Calculated properties

1. zirconium platinum arsenide Zr3Pt4As4 [#121]: r2SCAN+D3(BJ) effective mass of electrons 0.18 m₀
2. Cu3SbS4 [#38], Ima2 order: DFT (r2SCAN) (remark: doubtful: a label or description may not fit the structure that was computed) density of states within about 0.4 eV of the Fermi energy 0.504 states/eV per atom, E − E(P-43m ordering) 56.96 meV atom⁻¹
3. CoPtPd2Si5 [P3m1], +3% uniaxial strain along [0001]: r2SCAN+SOC density of states within about 0.2 eV of the Fermi energy 0.341 states/eV per atom, σ (uniaxial, tension positive) 3.426 GPa
4. intermetallic SrPdCu4 [#187], -0.75% biaxial strain in the (0001) plane: DFT (PBEsol) (remark: doubtful: the k-mesh, or the interpolation on it, may be too coarse) density of states within about 0.2 eV of the Fermi energy 0.278 states/eV per atom
5. strontium calcium nickel sulfide Sr3Ca5Ni2S12 [#155]: DFT (r2SCAN) volume 22.0 Å3/atom
6. AgZn2GaS4 [Aem2]: hybrid DFT (HSE06) computed band gap 1.89 eV
7. platinum telluride Pt3Te2 [#63]: DFT (r2SCAN) volume 20.3 Å3/atom
8. yttrium manganese platinum silicide Y2MnPt3Si4 [#115]: HSE12s density of states within about 0.2 eV of the Fermi energy 0.409 states/eV per atom
9. C6H4BClF3PO2 [#15]: DFT (LDA) (remark: doubtful: it includes the strain energy of another functional's geometry) formation energy per atom -0.81 eV per atom
10. Ga4CO4 [#36], on the lattice of Al4CO4: TPSS (remark: doubtful) m_h* (harmonic average over directions) 0.843 m₀
11. cobalt platinum palladium silicide Co2PtPdSi2 [#115]: hybrid DFT (HSE06) computed band gap 0.00 eV
12. hafnium niobium sulfide HfNbS4 [#164], +0.8% uniaxial strain along [1-100]: MS1 density of states within about 0.4 eV of the Fermi energy 0.344 states/eV per atom
13. intermetallic TaCoGa2 [#63]: DFT (LDA) (remark: doubtful: it includes the strain energy of another functional's geometry) formation energy per atom -0.29 eV per atom
14. cadmium aluminum gallium telluride Cd2Al3GaTe8 [#5]: LAK (remark: doubtful: it includes the strain energy of another functional's geometry) formation energy per atom -0.53 eV per atom
15. In3Ga5Se5S3 [#156], -1.5% biaxial strain in the (0001) plane: PET-OMat-S+D3(BJ) (machine-learned potential) E_strain 3.580 meV atom⁻¹, ⟨σ_∥⟩ (tension positive) -1.566 GPa
16. CdO [Fm-3m], +2.25% uniaxial strain along [001]: DFT (r2SCAN) ρ_calc 8.021 g cm⁻³, avg. NN distance r_NN 2.346 Å, shortest center-to-vertex distance in the Cd coordination polyhedron 2.346 Å, d_max from Cd to its first coordination shell 2.415 Å, average lateral strain -0.684 % [observed: unstrained CdO (Fm-3m): density = 8.11 g/cm³ (specific gravity)]
17. 1T-NbSe2 [P-3m1], +1.2% uniaxial strain along [1-100]: rVV10 density of states within about 0.2 eV of the Fermi energy 0.659 states/eV per atom, average band velocity magnitude at E_F 4.191 10⁵ m/s, E_strain 1.077 meV atom⁻¹, σ (uniaxial, tension positive) 1.210 GPa
18. intermetallic CrPt2In [#123]: PBEsol+DMFT largest lasting magnetic moment of any d shell in the paramagnetic regime 4.241 μ_B, largest instantaneous d-shell magnetic moment 4.341 μ_B
19. BaMg2O3 [Immm]: mBJ m_h* (harmonic average over directions) 1.116 m₀
20. Mg4RhAu [Cmmm]: HSE12s computed band gap 0.00 eV
21. strontium aluminum oxide Sr2Al2O5 [#71]: hybrid DFT (HSE06) computed smallest valence-to-conduction band gap at the same k-point 3.800 eV
22. strontium titanium ruthenium oxide Sr2TiRuO6 [#225]: DFT (r2SCAN) formation energy per atom -2.77 eV per atom
23. Ti3Si3CN5 [#156]: MACE-MPA-0 (machine-learned potential) formation energy per atom -0.85 eV per atom
24. antifluorite K2O [Fm-3m]: SevenNet-0 (machine-learned potential) bulk modulus 27 GPa
25. RuPd3Ge2Si2 [P4mm], +1.5% biaxial strain in the (001) plane, other dimensions held: MS0 net magnetic moment μ 0.07 Bohr magnetons per atom
26. α-MoB2 [P6/mmm], +1.5% biaxial strain in the (11-20) plane: r2SCAN+D3(BJ) density of states within about 0.2 eV of the Fermi energy 0.484 states/eV per atom, average band velocity magnitude at E_F 6.607 10⁵ m/s, E_strain 7.756 meV atom⁻¹, ⟨σ_∥⟩ (tension positive) 9.385 GPa
27. BaSrFeSbO6 [F-43m]: mBEEF maximum atom-resolved spin moment 4.126 μ_B
28. strontium platinum silicide Sr2Pt4Si3 [#119]: LAK density of states within about 0.2 eV of the Fermi energy 0.592 states/eV per atom
29. tantalum molybdenum selenide TaMo3Se8 [#187], +1.6% biaxial strain in the (0001) plane: r2SCAN+D3(BJ) cell length a 3.396 Å, c lattice constant 25.73 Å, ρ_calc 7.112 g cm⁻³, avg. NN distance r_NN 2.555 Å, shortest center-to-vertex distance in the Ta coordination polyhedron 2.581 Å, d_max from Ta to its first coordination shell 2.581 Å
30. niobium titanium nitride Nb2TiN3 [#71], +3% biaxial strain in the (100) plane, other dimensions held: DFT (PBEsol) computed band gap 0.00 eV
31. AlB5N6 [#156]: PBE0@PBE computed smallest valence-to-conduction band gap at the same k-point 6.804 eV
32. intermetallic ScAuLiAl [#216]: DFT (r2SCAN) bulk modulus 99 GPa